First-principles data

* ScPd6Al5 (Cmmm): r2SCAN average volume per atom 14.8 Å³ per atom
* MgHfZn2 (P4/mmm): r2SCAN average volume per atom 17.4 Å³ per atom
* Pd2RhSc8 (C2/m, no. 12): r2SCAN average volume per atom 20.8 Å³ per atom
* C16H10Se4 (P21/c, no. 14): r2SCAN+rVV10 average volume per atom 11.9 Å³ per atom